Task: estimate the LAK ΔSCF on r2SCAN geometries result for an O atom (of a hydroxyl; neighbours Ga at 1.96 Å (which has 4 O), In at 2.20 Å (6 O), In at 2.49 Å (6 O); H at 0.982 Å; 0.98 Å from the defect) at interstitial H (charge +1; as a hydroxyl; nearest metals Zn at 2.4 Å, Ga at 2.5 Å, Ga at 2.6 Å, In at 2.8 Å and In at 3.0 Å) in low-density amorphous InGaZnO4 (4.75 g/cm³) (remark: a learned potential made the glass; includes a lasting rearrangement of the glass; without the cell's charged background, about 0.2 eV higher per unit of positive charge).
Answer: O 1s chemical shift in binding energy, referenced to the average of all O sites in the defect-free film 1.93 eV